Simulation summary

Q: What does transition-state theory on HSE06-D3(BJ)//r²SCAN+rVV10 with a CCSD(T) cluster correction give for the etch step (*O)2SiF2 + Cl(g) → (*O)SiClF2 + *O• (Cl• breaking the Si-O back bond, from the Si side) on α-quartz SiO2(0001) surface with a coverage of 9.7 F per nm² (surface area of 1.44 nm² per cell) (remark: this method missed its lab check on barriers; semilocal DFT tends to lower or remove radicals' barriers)?
A: The log10 of the kinetic constant in s⁻¹ for the adsorbed molecule passing over the barrier at 25 °C is -21.5.

Q: What does transition-state theory on HSE06-D3(BJ)//r²SCAN+rVV10 with a ωB97M-V cluster correction give for the etch step (*Si)2(*SiCl)SiCl + H2O(g) → (*Si)2SiCl(OH) + *SiHCl (H2O breaking the Si-Si dimer bond) on Si(100)-(2×1), with one Cl on each dimer atom (1.18 nm² cell) (remark: r2SCAN+rVV10 missed its lab check on barriers)?
A: The log base 10 of the per-second reaction rate constant of the adsorbed species at 25 °C is -12.9, the log base 10 of the per-second reaction rate constant of the adsorbed species at 250 °C is -2.1 and the log base 10 of the per-second reaction rate constant of the adsorbed species at 600 °C is 3.6.

Task: estimate the transition-state theory on RPBE//r²SCAN+rVV10 result for the reaction AlMe2(OiPr) → AlMe(OiPr)* + Me* (dissociative adsorption) on bare TiN(100) (1.16 nm² cell) (remark: r2SCAN+rVV10 missed its lab check on barriers; its electronic state is in doubt).
Answer: log10[k(100 °C)/s⁻¹], starting from the adsorbed state -10.6, log10[k(200 °C)/s⁻¹], starting from the adsorbed state -5.5, log10[k(300 °C)/s⁻¹], starting from the adsorbed state -2.2 and log10[k(400 °C)/s⁻¹], starting from the adsorbed state 0.1

Q: What does transition-state theory on RPBE//r²SCAN+rVV10 give for the reaction AlCl3 → AlCl2* + Cl* (dissociative adsorption) on clean Pt(111) (A = 1.07 nm² per surface cell) (remark: r2SCAN+rVV10 missed its lab check on barriers; its electronic state is in doubt)?
A: The log10[k(100 °C)/s⁻¹], starting from the adsorbed state is 7.7, the log10[k(200 °C)/s⁻¹], starting from the adsorbed state is 8.8, the log10[k(300 °C)/s⁻¹], starting from the adsorbed state is 9.5 and the log10[k(400 °C)/s⁻¹], starting from the adsorbed state is 10.0.

Q: What does transition-state theory on rev-vdW-DF2//r²SCAN+rVV10 give for the reaction O-H* + SiH(NMe2)3 → O-SiH(NMe2)2* + HNMe2 (first ligand exchange) on hydroxylated monoclinic HfO2(-111), with 2.3 terminal OH and 2.3 bridging OH per nm² (1.31 nm² cell) (remark: r2SCAN+rVV10 missed its lab check on barriers; a higher saddle may lie on the way)?
A: The base-10 log of the elementary-step rate constant, in s⁻¹, from the adsorbed initial state at 100 °C is 6.0, the base-10 log of the elementary-step rate constant, in s⁻¹, from the adsorbed initial state at 200 °C is 7.3, the base-10 log of the elementary-step rate constant, in s⁻¹, from the adsorbed initial state at 300 °C is 8.1 and the base-10 log of the elementary-step rate constant, in s⁻¹, from the adsorbed initial state at 400 °C is 8.7.

Q: What does transition-state theory on RPBE//r²SCAN+rVV10 give for the reaction NH2(g) + H* → NH3(g) (abstraction by a radical) at a surface N adatom on H-terminated InN(0001)-(2×2) with N adatoms (A = 1.30 nm² per surface cell) (remark: r2SCAN+rVV10 missed its lab check on barriers; the products lie above the transition state; the surface has already gained unpaired spins)?
A: The log10[k(400 °C)/s⁻¹], starting from the adsorbed state is 11.2, the log10[k(550 °C)/s⁻¹], starting from the adsorbed state is 11.6 and the log10[k(700 °C)/s⁻¹], starting from the adsorbed state is 11.9.

Q: What does transition-state theory on HSE06-D3(BJ)//r²SCAN+rVV10 with a ωB97M-V cluster correction give for the reaction N-H* + N-Ti(NMe2)3* → (N)2Ti(NMe2)2* + HNMe2 (later ligand exchange; following N-H* + Ti(NMe2)4 → N-Ti(NMe2)3* + HNMe2; the grafted Ti is bonded to one NH of the surface) on β-Si3N4(0001) with 6.0 NH2 and 6.0 NH per nm² (1.50 nm² cell) (remark: r2SCAN+rVV10 missed its lab check on barriers; may be largely strain)?
A: The log₁₀ k at 100 °C (barrier crossing, k in s⁻¹) is -3.2, the log₁₀ k at 200 °C (barrier crossing, k in s⁻¹) is 0.2, the log₁₀ k at 300 °C (barrier crossing, k in s⁻¹) is 2.4 and the log₁₀ k at 400 °C (barrier crossing, k in s⁻¹) is 3.9.

Q: What does transition-state theory on r²SCAN+rVV10 give for the reaction Ga(CH3)2* + H* → GaCH3* + CH4(g) (elimination from an adsorbed fragment; the group's CH3 leaves with the other site's H) at two bonded surface atoms (Al-H and N-Ga(CH3)2) on otherwise clean AlN(10-10) (1.23 nm² cell) (remark: not checked against measurements; the forward barrier counts from a state in which a bond has already changed; the surface rearranged as it relaxed)?
A: The log₁₀ of the first-order rate constant for crossing the barrier from an intermediate, in s⁻¹, at 1100 °C is 7.9, the log₁₀ of the first-order rate constant for crossing the barrier from an intermediate, in s⁻¹, at 1350 °C is 8.8 and the log₁₀ of the first-order rate constant for crossing the barrier from an intermediate, in s⁻¹, at 1600 °C is 9.5.

Task: estimate the transition-state theory on HSE06-D3(BJ)//r²SCAN+rVV10 with a CCSD(T) cluster correction result for the etch step (*Ge)2(*GeH)Si(OH) + HF(g) + HF(g) → (*Ge)2(*GeH)SiF + HF(g) + H2O(g) (HF replacing OH, with a second HF as the proton's relay) on Si0.5Ge0.5(100) surface with OH on the Si atom and H on the Ge atom of every dimer, on alternating sides of the dimer row (at the Si atom initially bonded to one O (1.66 Å) and three Ge (2.39, 2.39, 2.46 Å), 1.66 Å bond cleaved, 1.22 nm² surface cell) (remark: r2SCAN+rVV10 missed its lab check on barriers; one random arrangement of the alloy).
Answer: log base 10 of the per-second reaction rate constant of the adsorbed species at 25 °C -8.4, log base 10 of the per-second reaction rate constant of the adsorbed species at 250 °C 0.4 and log base 10 of the per-second reaction rate constant of the adsorbed species at 600 °C 5.0

Task: estimate the transition-state theory on RPBE//r²SCAN+rVV10 result for the reaction Te (adatom) + Si (top layer) → Te (top layer) + Si (adatom) (an adatom's exchange into the top layer) on adsorbate-free Si0.75Ge0.25(001)-(2×1) with its in-plane lattice constrained to that of Si (−1.0%) (A = 2.36 nm² per surface cell) (remark: not checked against measurements; a bare dimer is flat rather than buckled in some state; one random arrangement of the alloy; this method's largest rise lies between other states).
Answer: log₁₀ of the first-order rate constant for crossing the barrier from an intermediate, in s⁻¹, at 400 °C -0.8, log₁₀ of the first-order rate constant for crossing the barrier from an intermediate, in s⁻¹, at 600 °C 2.4, log₁₀ of the first-order rate constant for crossing the barrier from an intermediate, in s⁻¹, at 800 °C 4.3 and log₁₀ of the first-order rate constant for crossing the barrier from an intermediate, in s⁻¹, at 1000 °C 5.7

Task: estimate the transition-state theory on HSE06-D3(BJ)//r²SCAN+rVV10 result for the reaction BH2* → BH* + H* (decomposition of an adsorbed fragment; the group's H moves to a surface C atom that is two bonds from its site) at two neighbouring top atoms (C-BH2 and bare C) on diamond(111) otherwise covered with H (in-plane supercell area of 0.88 nm²) (remark: r2SCAN+rVV10 missed its lab check on barriers).
Answer: log₁₀ k at 700 °C (barrier crossing, k in s⁻¹) 7.8, log₁₀ k at 900 °C (barrier crossing, k in s⁻¹) 8.6 and log₁₀ k at 1100 °C (barrier crossing, k in s⁻¹) 9.2

Task: estimate the transition-state theory on RPBE//r²SCAN+rVV10 result for the reaction SiH2* → SiH* + H* (decomposition of an adsorbed fragment; the group's H moves to a surface Ge atom that is bonded to its site) bridging neighbouring atoms of two dimers in one row (Ge and Ge) on otherwise clean 2×1-reconstructed Ge(001) under an in-plane strain of −3.0% (A = 2.41 nm² per surface cell) (remark: r2SCAN+rVV10 missed its lab check on barriers; a state with two lone dangling bonds may have a lower, spin-polarized form).
Answer: log10 k (k in s⁻¹) at 300 °C 3.5, log10 k (k in s⁻¹) at 400 °C 4.9 and log10 k (k in s⁻¹) at 500 °C 6.0

Q: What does transition-state theory on RPBE//r²SCAN+rVV10 give for the reaction C2H5* + H* → C2H6(g) (recombinative desorption) at two bonded surface atoms (In-C2H5 and P-H) on otherwise clean InP(111)A-2×2 (1.80 nm² cell) (remark: r2SCAN+rVV10 missed its lab check on barriers; a higher saddle may lie on the way)?
A: The log10 k (k in s⁻¹) at 400 °C is 1.0, the log10 k (k in s⁻¹) at 550 °C is 3.2 and the log10 k (k in s⁻¹) at 700 °C is 4.7.

Q: What does transition-state theory on r²SCAN+rVV10 give for the reaction SiH4 → SiH3* + H* (dissociative adsorption) on bare α-Al2O3(0001) (in-plane supercell area of 1.37 nm²) (remark: this method missed its lab check on barriers; other bonds change too)?
A: The base-10 log of the elementary-step rate constant, in s⁻¹, from the adsorbed initial state at 300 °C is 8.9 and the base-10 log of the elementary-step rate constant, in s⁻¹, from the adsorbed initial state at 400 °C is 9.3.

Q: What does transition-state theory on r²SCAN+rVV10 give for the etch step *TaCl2 + *Cl → TaCl3(g) (the Ta is an adatom, and takes Cl from the terrace) on Ta(110) with 4.9×10¹⁴ Cl/cm² on its terrace (surface area of 1.23 nm² per cell) (remark: not checked against measurements; a higher saddle may lie on the way; the products lie above the transition state)?
A: The log10 k for crossing the barrier at 25 °C (k in s⁻¹) is 5.3, the log10 k for crossing the barrier at 250 °C (k in s⁻¹) is 8.4 and the log10 k for crossing the barrier at 600 °C (k in s⁻¹) is 10.0.

Task: estimate the transition-state theory on HSE06-D3(BJ)//r²SCAN+rVV10 result for the reaction O-H* + Ta(NMe2)5 → O-Ta(NMe2)4* + HNMe2 (first ligand exchange) on hydroxylated wurtzite ZnO(0001), with 5.6 bridging OH per nm² (1.08 nm² cell) (remark: r2SCAN+rVV10 missed its lab check on barriers; the polar slab has an unscreened field; the products lie above the transition state).
Answer: log10[k(100 °C)/s⁻¹], starting from the adsorbed state 9.5, log10[k(200 °C)/s⁻¹], starting from the adsorbed state 10.1, log10[k(300 °C)/s⁻¹], starting from the adsorbed state 10.6 and log10[k(400 °C)/s⁻¹], starting from the adsorbed state 10.8

Task: estimate the transition-state theory on rev-vdW-DF2//r²SCAN+rVV10 result for the reaction O-H* + Si2Cl6 → O-Si(SiCl3)Cl2* + HCl (first ligand exchange; SiCl3 = trichlorosilyl) on OH-covered a-InGaZnO4 with 6.9 OH nm⁻² (A = 1.16 nm² per surface cell) (remark: r2SCAN+rVV10 missed its lab check on barriers; a barrierless path may exist; a higher saddle may lie on the way; a lower path may exist; a more strongly bound state lies off this path; one patch of a glass that a learned potential made).
Answer: log10[k(100 °C)/s⁻¹], starting from the adsorbed state 4.1, log10[k(200 °C)/s⁻¹], starting from the adsorbed state 6.0, log10[k(300 °C)/s⁻¹], starting from the adsorbed state 7.2 and log10[k(400 °C)/s⁻¹], starting from the adsorbed state 8.1

Q: What does transition-state theory on ωB97M-V//r²SCAN+rVV10 give for the reaction O-GaEt2* + H2O2 → O-GaEt(OEt)* + H2O (oxidant's insertion; following O-H* + GaEt3 → O-GaEt2* + C2H6; the grafted Ga is bonded to one O and one OH of the surface) on hydroxylated β-Ga2O3(010) with a terminal-OH coverage of 5.8 per nm² and a bridging-OH coverage of 5.8 per nm² (A = 1.37 nm² per surface cell) (remark: not checked against measurements; a higher saddle may lie on the way; a lower path may exist; a structure isn't fully relaxed; the barrier may be largely the molecule's release from another site)?
A: The log10[k(400 °C)/s⁻¹], starting from the adsorbed state is -1.7.

Q: What does transition-state theory on rev-vdW-DF2//r²SCAN+rVV10 give for the reaction O-H* + ZnEt2 → O-ZnEt* + C2H6 (first ligand exchange) on hydroxylated monoclinic ZrO2(-111), with 4.5 bridging OH per nm² (in-plane supercell area of 1.33 nm²) (remark: r2SCAN+rVV10 missed its lab check on barriers; a higher saddle may lie on the way; a lower path may exist)?
A: The base-10 log of the elementary-step rate constant, in s⁻¹, from the adsorbed initial state at 100 °C is -0.8, the base-10 log of the elementary-step rate constant, in s⁻¹, from the adsorbed initial state at 200 °C is 2.0, the base-10 log of the elementary-step rate constant, in s⁻¹, from the adsorbed initial state at 300 °C is 3.8 and the base-10 log of the elementary-step rate constant, in s⁻¹, from the adsorbed initial state at 400 °C is 5.0.

Q: What does transition-state theory on r²SCAN+rVV10 give for the reaction Co(C5H5)(CO)* → Co(C5H5)* + CO* (further dissociation; following CoCp(CO)2 → Co(C5H5)(CO)* + CO*; the grafted Co is bonded to three Cu of the surface) on clean Cu(111) (A = 0.88 nm² per surface cell) (remark: not checked against measurements)?
A: The log10 k (k in s⁻¹) at 100 °C is 2.6, the log10 k (k in s⁻¹) at 200 °C is 4.9, the log10 k (k in s⁻¹) at 300 °C is 6.4 and the log10 k (k in s⁻¹) at 400 °C is 7.4.

Task: estimate the transition-state theory on rev-vdW-DF2//r²SCAN+rVV10 result for the reaction Cl* + H* → HCl(g) (recombinative desorption) at two bonded surface atoms (In-Cl and Sb-H) on otherwise clean InSb(110) (1.80 nm² cell) (remark: r2SCAN+rVV10 missed its lab check on barriers).
Answer: log10 k (k in s⁻¹) at 300 °C 4.9, log10 k (k in s⁻¹) at 400 °C 6.1 and log10 k (k in s⁻¹) at 500 °C 7.0

Q: What does transition-state theory on ωB97M-V//r²SCAN+rVV10 give for the ligand transfer F* + AlCl(CH3)2 → Cl* + AlF(CH3)2, which hands Cl to a top In atom (originally bonded to 6 F; already with 1 Cl in place of as many F) on InF3(01-12) (1.17 nm² cell) (remark: r2SCAN+rVV10 missed its lab check on barriers; a barrierless path may exist; a higher saddle may lie on the way; a lower path may exist; other bonds change too; the barrier may be largely the molecule's release from another site; the products lie above the transition state)?
A: The log10 of the kinetic constant in s⁻¹ for the adsorbed molecule passing over the barrier at 150 °C is -1.5, the log10 of the kinetic constant in s⁻¹ for the adsorbed molecule passing over the barrier at 250 °C is 1.1 and the log10 of the kinetic constant in s⁻¹ for the adsorbed molecule passing over the barrier at 350 °C is 2.9.

Q: What does transition-state theory on ωB97M-V//r²SCAN+rVV10 give for the etch step *Ga + *NH2 + HCl(g) + H2O(g) → *Ga-Cl + H2O(g) + NH3(g) (HCl turning NH2 into NH3, with H2O as the proton's relay) on GaN(0001) with a mixed termination of 75% Ga–NH2 and 25% Ga–NH3 (surface area of 1.05 nm² per cell) (remark: not checked against measurements; the polar slab has an unscreened field; the saddle may be that of another motion)?
A: The log10 of the first-order rate constant in s⁻¹ for barrier crossing from an intermediate at 25 °C is -5.0, the log10 of the first-order rate constant in s⁻¹ for barrier crossing from an intermediate at 250 °C is 3.6 and the log10 of the first-order rate constant in s⁻¹ for barrier crossing from an intermediate at 600 °C is 8.3.

Task: estimate the transition-state theory on ωB97M-V//r²SCAN+rVV10 result for the ligand transfer F* + B(CH3)3 → CH3* + BF(CH3)2, which hands CH3 to a top Al atom (originally bonded to 4 F and 2 O) on amorphous AlOF (a-AlOF) (surface area of 1.39 nm² per cell) (remark: r2SCAN+rVV10 missed its lab check on barriers; one site of one small amorphous model; the starting site has a lower form).
Answer: log10 of the kinetic constant in s⁻¹ for the adsorbed molecule passing over the barrier at 150 °C -6.0, log10 of the kinetic constant in s⁻¹ for the adsorbed molecule passing over the barrier at 250 °C -2.6 and log10 of the kinetic constant in s⁻¹ for the adsorbed molecule passing over the barrier at 350 °C -0.2